Simulation summary

wurtzite Zn0.67Mg0.33O with germanium substituted on 2.08% of cation sites and a compensating cation-vacancy concentration of 2.08% of cation sites, zero pressure, one Zn30Mg16GeO48 SQS by LDA (remark: not checked against measurements) => electromechanical coupling coefficient k_t² 12.5 %
zinc-blende AlAs, interstitial N atom by r2SCAN => shortest N–As bond length, q = +1 1.78 angstrom, shortest N–Al bond length, q = 0 1.82 angstrom, shortest N–Al bond length, q = -1 1.78 angstrom, shortest N–Al bond length, q = -3 1.90 angstrom
Si–Ge oxidation by HOCl(aq) in SiGe modeled as the Si(GeH3)(OH)2-GeH3 cluster, with 3 extra water molecules treated explicitly, 1 mol L⁻¹ etchant, oxidation via a multistep mechanism by PBE0-D3(BJ)/SMD//B3LYP-D4 (remark: this method missed its lab check; ωB97M-V's barriers for Ge and SiGe are far above those from measured etch rates) => Δ‡G at 25 °C (greatest increase from the reactants or any preceding local minimum) 72.9 kJ/mol, log10 of the pseudo-first-order Eyring rate constant per bond in s⁻¹ at 25 °C and 1 mol/L etchant 0.0
4H-SiC (space group P63mc), interstitial N, 4H polytype, charge +2, spin 1/2, about Cs symmetry, nucleus: Si with 4 C at 1.84 to 1.90 Å, 2.65 Å from the atom with the most spin by DD-PBE0 on HSE06 geometries => site spin magnetisation (Voronoi-cell integration) 0.057 electrons